* ZrTiSi2 (Pmn21), (100) facet, t_film = 3.7 Å: DFT-PBEsol work function 4.1 eV
* CoPtCu (P3m1), (11-20) facet, t_film = 5.3 Å: DFT-PBEsol work function 4.8 eV
* indium monotelluride, slab cut parallel to the (001) plane, ~9 Å thick, outermost In replaced by Cd: DFT-PBE work function 4.4 eV
* Na4IrO4 (I4/m), (001) facet, t_film = 9.4 Å: PW91 work function 3.3 eV
* NbV (Cmmm), (010) facet, t_film = 4.6 Å: DFT-PBE work function 4.4 eV
* Ru2GeSi (P21), (100) surface, 14.3 Å film: DFT-PBEsol work function 4.7 eV
* NiCu5 (P2/m), (001) surface, 12.5 Å film: DFT-PBE work function 4.8 eV
* ZrSnTe (P4/nmm), (100) facet, t_film = 4.1 Å: DFT-PBEsol work function 4.4 eV